crystal, functional, remark, thermochemical threshold energy at 0 K [eV]
the gas-phase dissociative electron attachment e⁻ + WOCl4 → WOCl3 + Cl⁻, PBE0-D3(BJ)//ωB97X-D3(BJ), not checked against measurements, -0.58